At the r2SCAN+rVV10 level, Sr$_{5}$As$_{2}$OS (P4/mmm, #123) shows a calculated min. direct gap of 1.44 eV.

At the hybrid DFT (HSE06) level, VTe$_{2}$ (P$\bar{6}$m2, #187) shows a calculated min. direct gap of 0.93 eV.

According to hybrid DFT (HSE06), Sr2C3 (Fdd2) has a calculated min. direct gap of 2.26 eV and a calculated band gap with SOC of 1.70 eV.

According to hybrid DFT (HSE06), Tl$_{2}$Fe$_{2}$Br$_{7}$ (Cm, #8) has a calculated min. direct gap of 2.48 eV and a calculated band gap with SOC of 2.37 eV.

At the hybrid DFT (HSE06) level, ZnMnSeS (R3m, #160) shows a calculated min. direct gap of 2.96 eV.

According to hybrid DFT (HSE06), C$_{8}$H$_{16}$Mn$_{3}$N$_{6}$O$_{16}$ (P$\bar{1}$, #2) has a calculated min. direct gap of 3.78 eV.

According to GW (G0W0@r2SCAN), FeHfF$_{6}$ (Immm, #71) has a calculated min. direct gap of 5.35 eV, a calculated band gap with SOC of 5.23 eV, a quasiparticle renormalization factor Z at the VBM of 0.73 and a QP weight at the CBM of 0.88.

According to hybrid DFT (HSE06), Nb$_{2}$O$_{2}$(Se$_{2}$O$_{5}$)(SeO$_{3}$)$_{2}$ (Pc, #7) has a calculated min. direct gap of 3.73 eV and a calculated band gap with SOC of 3.70 eV.

According to hybrid DFT (HSE06), NaBi$_{3}$O$_{2}$(PO$_{4}$)$_{2}$ (P1, #1) has a calculated min. direct gap of 4.70 eV, a calculated band gap with SOC of 4.04 eV and a calculated E$_{g}$^dir (with SOC) of 4.10 eV.

According to r2SCAN+rVV10, Ba$_{2}$ZnSb$_{2}$ (Cmc2$_{1}$, #36) has a calculated min. direct gap of 0.55 eV and a calculated band gap with SOC of 0.45 eV.

At the hybrid DFT (HSE06) level, Tl$_{2}$HgUBr$_{8}$ (P2/m, #10) shows a calculated min. direct gap of 2.77 eV.

According to hybrid DFT (HSE06), Y$_{2}$Ag$_{2}$SeS$_{3}$ (Cm, #8) has a calculated min. direct gap of 2.02 eV and a calculated band gap with SOC of 2.01 eV.

According to DFT (r2SCAN), Eu$_{2}$GeS$_{4}$ (P2$_{1}$/m, #11) has a calculated min. direct gap of 0.26 eV.

At the hybrid DFT (HSE06) level, RbSbH$_{2}$Br$_{8}$ (P$\bar{1}$, #2) shows a calculated min. direct gap of 2.19 eV, a calculated band gap with SOC of 2.04 eV and a calculated E$_{g}$^dir (with SOC) of 2.11 eV.

According to hybrid DFT (HSE06), Ca$_{2}$Mg(BO$_{3}$)$_{2}$ (R$\bar{3}$m, #166) has a calculated min. direct gap of 5.76 eV and a calculated band gap with SOC of 5.76 eV.

According to hybrid DFT (HSE06), La$_{2}$GeNbN$_{5}$ (Cmc2$_{1}$, #36) has a calculated min. direct gap of 1.73 eV and a calculated band gap with SOC of 1.43 eV.

According to hybrid DFT (HSE06), RaSbO$_{2}$I (Cmcm, #63) has a calculated min. direct gap of 3.47 eV, a calculated band gap with SOC of 3.40 eV and a calculated E$_{g}$^dir (with SOC) of 3.45 eV.

At the hybrid DFT (HSE06) level, AuIrS$_{2}$ (R$\bar{3}$m, #166) shows a calculated min. direct gap of 2.51 eV, a calculated band gap with SOC of 2.09 eV and a calculated E$_{g}$^dir (with SOC) of 2.51 eV.

At the hybrid DFT (HSE06) level, LaBi$_{3}$O$_{4}$Br$_{4}$ (Amm2, #38) shows a calculated min. direct gap of 3.26 eV, a calculated band gap with SOC of 2.71 eV and a calculated E$_{g}$^dir (with SOC) of 2.81 eV.

At the hybrid DFT (HSE06) level, Tl$_{3}$UNp$_{2}$Te$_{6}$ (C2/m, #12) shows a calculated min. direct gap of 1.39 eV.

At the hybrid DFT (HSE06) level, TlYGeBr$_{6}$ (P312, #149) shows a calculated min. direct gap of 4.17 eV, a calculated band gap with SOC of 3.66 eV and a calculated E$_{g}$^dir (with SOC) of 4.00 eV.

At the hybrid DFT (HSE06) level, Ba$_{6}$AsN$_{2}$Br$_{3}$ (C2/m, #12) shows a calculated min. direct gap of 2.02 eV and a calculated band gap with SOC of 2.01 eV.

According to r2SCAN+rVV10, Li$_{2}$CeYTe$_{4}$ (P2/m, #10) has a calculated min. direct gap of 0.74 eV and a calculated band gap with SOC of 0.68 eV.

According to hybrid DFT (HSE06), Bi6O5F8 (P1) has a calculated min. direct gap of 4.24 eV, a calculated band gap with SOC of 3.61 eV and a calculated E$_{g}$^dir (with SOC) of 3.69 eV.

At the hybrid DFT (HSE06) level, Cs$_{4}$Tc$_{6}$S$_{13}$ (C2/c, #15) shows a calculated min. direct gap of 1.69 eV and a calculated band gap with SOC of 1.69 eV.

At the hybrid DFT (HSE06) level, C$_{8}$H$_{20}$Cl$_{3}$NPd (C2/m, #12) shows a calculated min. direct gap of 3.38 eV and a calculated band gap with SOC of 3.32 eV.

At the hybrid DFT (HSE06) level, Na$_{2}$Mg(SO$_{3}$)$_{2}$·2H$_{2}$O (P$\bar{1}$, #2) shows a calculated min. direct gap of 6.66 eV and a calculated band gap with SOC of 6.64 eV.

According to hybrid DFT (HSE06), Li$_{2}$CeCoF$_{8}$ (Cmmm, #65) has a calculated min. direct gap of 1.74 eV.

At the r2SCAN+rVV10 level, NaAg2AsCl6 (R3) shows a calculated min. direct gap of 3.16 eV.

At the hybrid DFT (HSE06) level, Ag$_{4}$I$_{2}$BrCl (I$\bar{4}$2m, #121) shows a calculated min. direct gap of 2.46 eV, a calculated band gap with SOC of 2.29 eV and a calculated E$_{g}$^dir (with SOC) of 2.35 eV.

At the hybrid DFT (HSE06) level, Rb$_{2}$SmHoTe$_{4}$ (P2/m, #10) (remark: 4f levels left out) shows a calculated min. direct gap of 1.90 eV.

At the hybrid DFT (HSE06) level, Bi3AlS6 (Cmc21) shows a calculated min. direct gap of 2.36 eV, a calculated band gap with SOC of 1.54 eV and a calculated E$_{g}$^dir (with SOC) of 1.69 eV.